Computed values

| Compound | Case | Theory | Remark | Result |
|---|---|---|---|---|
| freestanding (101)-oriented Hf0.5Zr0.5O2 thin film 8 cation layers thick, cut from the ferroelectric orthorhombic Pca2_1 phase | polar c axis, alternating Hf/Zr planes, F⁻ and H⁺ added to the positive and negative faces respectively, 1 of each per 37 Å² surface cell | HSE06 on r²SCAN+rVV10 geometries | this method missed its lab check; sensitive to the arrangement of H; the k-mesh can miss a band edge | IP (bulk VBM, P⁺ surface) 7.72 eV; bulk-based ionization potential (IP) of the negative polar face 6.78 eV |
| slab model of the antipolar orthorhombic Pbca HfO2 (210) surface (free-standing, 7 cation layers) | indices defined for lattice constants 10.0, 5.2, 5.0 Å, nothing adsorbed | r²SCAN+rVV10 | the same calculation in HSE06 missed its lab check; the k-mesh can miss a band edge | E_vac − E_VBM(bulk) on the side with the higher vacuum level 6.50 eV; ionisation energy from the bulk band edge (face with the lower vacuum level) 6.39 eV |